Task: estimate the r²SCAN result for HfZrS2Se2 [C2] (C2 order with 50% unlike pairs).
Answer: energy of formation -1.35 eV/atom

Q: What does GGA-PBE give for TaMoSe4 [P-3m1] (+1.5% biaxial strain in the (0001) plane, other dimensions held)?
A: The computed band gap is 0.00 eV.